SnNi2Pd2Ge (P-1, #2) by BEEF-vdW → electronic DOS in a window of about ±0.4 eV centered on the Fermi energy 0.284 states/eV per atom
MnCu6Ga (Amm2), Au substituting for Cu (site 2 of 4), 1 in 24 by GGA-PBEsol → electronic DOS in a window of about ±0.4 eV centered on the Fermi energy 0.411 states/eV per atom, total magnetic moment per cell 0.069 μ_B, largest single-site spin moment (m_max) 3.631 μ_B
Y2TaNbSi2 (P-4m2) by r²SCAN+SOC → electronic DOS in a window of about ±0.4 eV centered on the Fermi energy 0.728 states/eV per atom
InGa4As3Sb2 (R3m), Ge substituting for Ga (next to 3 As and 1 Sb), 1 in 12 by GGA-PBEsol (remark: doubtful: it relaxed to a cell whose proportions differ from the given one's by over 8%) → electronic DOS in a window of about ±0.4 eV centered on the Fermi energy 0.112 states/eV per atom